Calculated properties

formula & symmetry & case & method & remark & result \\
\hline
TaAl$_6$ & - & (101) film, about 8 Å thick ({771} on the underlying cubic axes) & DFT-PBEsol & - & density of states N(E) averaged over approximately E$_F$ ± 0.2 eV 0.586 states/eV per atom \\
Y3RhAl3Sn2 & P-62m & - & DFT-PBEsol & - & cell volume per atom 21.2 Å³/atom \\
ordered Ga$_{0.625}$Al$_{0.375}$P$_{0.375}$As$_{0.625}$ & P3m1, #156 & In$_\text{Ga}$ (site 1 of 5), 1 in 15 & DFT-PBEsol & - & substitutional energy 0.27 eV \\
ordered Ga$_{0.7}$Al$_{0.3}$ (100) surface & C2/m, #12 & 7.4 Å film & HSE12s & doubtful: it includes the strain energy of another functional's geometry & surface energy σ 0.71 J m-2 \\
W$_4$B$_3$ & - & (010) film, about 8 Å thick, with Cr for the outermost W & DFT-PBEsol & - & density of states N(E) averaged over approximately E$_F$ ± 0.2 eV 0.695 states/eV per atom; spin polarisation near the Fermi level 20.53 %; largest atomic spin magnetic moment 1.566 Bohr magnetons \\
RbK3Na2Li2Te4 & Fmm2 & - & WC & - & m$_e$* 0.23 m_e \\
Ni$_9$Ge$_2$As & P4/mmm, #123 & Va$_\text{As}^{0}$, 48-atom cell, from the pure elements & DFT (LDA) & doubtful: it includes the strain energy of another functional's geometry & ΔE$_f$ 2.86 eV \\
B20 NiSi & - & Pb$_\text{Ni}$, 25% Pb & PBEsol+DMFT & - & largest persistent d-electron local moment in the paramagnet 0.042 Bohr magnetons; maximum instantaneous local moment of a d shell 0.968 Bohr magnetons \\
La5Si3O & Fmmm & Ga substituting for Si (9-fold site), 1 in 12 & MS0 & - & density of states N(E) averaged over approximately E$_F$ ± 0.4 eV 0.771 states/eV per atom \\
YRuIrB$_2$ & I-4m2, #119 & - & DFT-PBEsol & - & density of states N(E) averaged over approximately E$_F$ ± 0.4 eV 0.327 states/eV per atom \\
Pd$_5$Si & Cmcm, #63 & Va$_\text{Pd}^{0}$ (next to 12 Pd), 36-atom cell & hybrid DFT (HSE06) & - & density of states N(E) averaged over approximately E$_F$ ± 0.4 eV 0.443 states/eV per atom \\
Fe$_8$Co$_5$Ni$_3$ & P4mm, #99 & - & DFT (r2SCAN) & - & length of lattice vector a 2.872 angstrom; c-axis length 22.22 angstrom \\
ZrGeO$_4$ & I4$_1$/a, #88 & Bi$_\text{Zr}$, 25% Bi & HSEsol & doubtful: the moment doesn't fit the electron count, so bands are partly filled on this k-mesh & theoretical largest energy gap near the Fermi level 3.417 eV; theoretical highest occupied to lowest unoccupied eigenvalue gap 0.000 eV; net spin magnetisation per cell 0.750 Bohr magnetons; largest atomic spin magnetic moment 0.175 Bohr magnetons \\
Ba$_2$ScBiO$_6$ & R-3, #148 & Cl$_\text{O}$, 1 in 18 & DFT-PBEsol & - & length of lattice vector a 5.972 angstrom; c-axis length 14.74 angstrom; mean dopant-site bond length (CN = 2) 2.605 angstrom; ΔV/V (per-atom volumes) 5.042 % \\
Ti$_2$Rh$_3$ & I4/mmm, #139 & - & rMS-RPBEl & - & density of states N(E) averaged over approximately E$_F$ ± 0.2 eV 0.702 states/eV per atom \\
HfVO$_4$ & P2/c, #13 & - & MACE-MPA-0 (machine-learned potential) & - & cell volume per atom 10.7 Å³/atom \\
CaTi2O4-type MgAl$_2$O$_4$ & - & - & vdW-DF-cx & - & theoretical largest energy gap near the Fermi level 5.282 eV; theoretical highest occupied to lowest unoccupied eigenvalue gap 5.282 eV \\
NbAu$_2$ & P6/mmm, #191 & Re$_\text{Au}$, 5.56% Re & HSEsol & - & density of states N(E) averaged over approximately E$_F$ ± 0.4 eV 0.334 states/eV per atom \\
TaTiNi$_{10}$ & C2/m, #12 & - & SevenNet-0 (machine-learned potential) & - & bulk modulus B 217 GPa \\
ramsdellite TiO2 & Pnma & Cr substituting for Ti, 1 in 8 & optB88-vdW & doubtful: it includes the strain energy of another functional's geometry & substitutional energy 4.06 eV \\
KBH$_4$ & P4$_2$/nmc, #137 & Sn$_\text{B}$, 1 in 8 & DFT (r2SCAN) & - & net spin magnetisation per cell 1 Bohr magnetons; largest atomic spin magnetic moment 0.036 Bohr magnetons \\
NaRhF6(001) surface & Fm-3m & 8.3 Å thin film & DFT (LDA) & - & density of states N(E) averaged over approximately E$_F$ ± 0.2 eV 0.961 states/eV per atom; spin polarisation near the Fermi level -99.92 %; largest atomic spin magnetic moment 1.115 Bohr magnetons \\
Ba$_3$Ge$_2$Si$_2$ & Immm, #71 & - & DFT (r2SCAN) & - & density of states N(E) averaged over approximately E$_F$ ± 0.4 eV 0.519 states/eV per atom \\
ZrNi$_6$Ge$_6$ & P-31m, #162 & Zr$_\text{Ge}^{0}$ (site 1 of 3), 39-atom cell & BEEF-vdW & - & density of states N(E) averaged over approximately E$_F$ ± 0.4 eV 0.612 states/eV per atom \\